Simulation summary

Hf3Sn2Se5Te5 (P1, no. 1), neutral interstitial tellurium (Te_i), 30-atom host supercell, chemical potentials taken from the elemental phases | r²SCAN+D3(BJ) | energy of formation: 1.44 eV
Hf3Mo2Pd (Cmmm, no. 65), neutral hafnium vacancy (V_Hf) (14-fold site), 24-atom host supercell, chemical potentials taken from the elemental phases | r²SCAN | energy of formation: 4.24 eV